{"formula": "L10 MnPt(110)", "xc": "r2SCAN meta-GGA", "E_vac − EF [eV]": 4.48}
{"formula": "CePd2Ga3(11-20)", "sg": "P6/mmm", "xc": "r2SCAN meta-GGA", "γ_surf [J m-2]": 1.21}
{"formula": "monoclinic SiAs", "sg": "C2/m", "xc": "r2SCAN meta-GGA", "net magnetization [μ_B/atom]": 0.00}
{"formula": "In8As8SeS31", "sg": "P1", "xc": "HSEsol", "net magnetization [μ_B/atom]": 0.00}
{"formula": "CoGa3(001)", "sg": "P42/mnm", "case": "NSP calculation", "xc": "r2SCAN meta-GGA", "γ_surf [J m-2]": 1.18}
{"formula": "Ni3O4(201)", "sg": "Cmmm", "xc": "r²SCAN+U+rVV10", "χ (semilocal DFT) [eV]": 5.30, "semi-local DFT ionization potential (IP) [eV]": 6.45}
{"formula": "PtCu6(11-20)", "sg": "R-3m", "xc": "r2SCAN meta-GGA", "E_vac − EF [eV]": 4.87}
{"formula": "K2Zn2Mo3O12", "sg": "P21/c", "case": "neutral Zn vacancy", "xc": "r²SCAN+U", "change in total cell magnetization due to one vacancy [μ_B]": 0.00}
{"formula": "ScInF6", "sg": "R-3", "xc": "HSE06 hybrid DFT", "theoretical smallest direct band-gap energy Eg,dir [eV]": 8.37, "theoretical E_gap with SO coupling [eV]": 8.36}
{"formula": "NbRe", "sg": "Cmmm", "xc": "r2SCAN meta-GGA", "formation energy [eV/atom]": -0.21}
{"formula": "La3Ni3Sn4(110)", "sg": "I-43d", "case": "NSP calculation", "xc": "r2SCAN meta-GGA", "γ_surf [J m-2]": 0.91}
{"formula": "BiAl(BO3)2", "sg": "R-3", "xc": "r2SCAN meta-GGA", "electronic dielectric permittivity εel (r2SCAN meta-GGA)": 3.91}